α-cristobalite SiO2(101) surface with 4.9 single silanol groups per nm², loss peak (mostly the free O-H stretch of hydrogen-bonded OH2 bonded to Mg) in the infrared difference spectrum (after less before, reacting groups only, field normal to the surface, 20 cm-1 line width) of the step Mg-O-H* + HfCl4 → Mg-O-HfCl3* + HCl (earlier: MgCp2 binds at O-H and loses Cp as CpH, then H2O replaces the grafted group's Cp with OH, releasing CpH), 1.6 nm² supercell | r²SCAN+rVV10 (remark: not checked against measurements; other bonds also changed, which the equation doesn't show; the product may have lower forms) | equivalent single-line IR intensity of the bleach (peak-height basis, per cell): 6.6 km/mol